PbI2 on ZrSe3 was studied in r2SCAN+rVV10, where its binding energy equals 11.41 meV/Å², its spacing equals 3.654 Å and its interface dipole equals -0.019 eV.